formula	space group	case	theory	energy relative to the P21/m ordering [meV per atom]
Hf2Se3Te	Cm	Cm order	PBE+D3(BJ)	0.891